Calculated properties

formula & case & theory & remark & result \\
\hline
(0001) face of AlN with three quarters of its outermost aluminum atoms bound to OH and the remainder to H$_2$O & surface Al atom (bonded to O and 3 N; 1.8 Å below the surface's top heavy atom; one of 12 alike) & r2SCAN on r2SCAN+rVV10 geometries & the slab has an unscreened polarization field; the surface is metastable, as it has a lower form & atoms-in-molecules (AIM) charge on Al in the ground state 2.42 e; Al Bader charge (core-hole state, incl. hole charge) 2.75 e; range of initial-state Al 2p3/2 core-level shifts among like atoms (max − min) 0.69 eV \\
nitrogen dangling bond (two silicon neighbors) with added hydrogen close to the interface between Si$_3$N$_4$ and (001) silicon & at a depth of 4.1 Å in amorphous Si$_3$N$_4$ from interface 2 & r2SCAN & one site in one model; a lower structure may be missing; not checked against measurements & passivation reaction energy ΔE$_r$ (products minus reactants, H$_2$ molecules as the atom reservoir, E$_F$ at mid-gap of Si) -1.28 eV \\
SiMe3(NMe2) adsorbed on Mo(110), with half a layer of O in threefold hollows (2×1) & molecular adsorbate, areal density 0.89 nm⁻² & vdW-DF2 & not checked against measurements & E$_{ad}$ (negative values indicate attraction to the surface) -0.72 eV \\
polar Pca2₁ HfO$_2$ containing Sr on 6.25% of cation sites together with compensating O-site vacancies on 3.12% of O sites & (001) film, -2% biaxial strain, Hf$_{30}$Sr$_2$O$_{62}$ SQS cell, single domain, axis 1 = long axis, axis 3 ∥ P (fluorite reference) & r2SCAN+rVV10 & not checked against measurements & piezoelectric coefficient e$_{33}$ -0.97 C/m2; piezoelectric coefficient e$_{31}$ -0.78 C/m2; piezoelectric coefficient e$_{32}$ -1.76 C/m2; piezoelectric coefficient e$_{15}$ -0.06 C/m2; piezoelectric coefficient e$_{24}$ 0.55 C/m2 \\